First-principles data

We ran HSE06 on HgGeSe(100) [#11] (7.9 Å film) and found that its theoretical energy gap is 0.99 eV.
When purple plague (AuAl2) is calculated with HSE06, the DOS within ~0.4 eV of E_F is 0.253 states/eV per atom.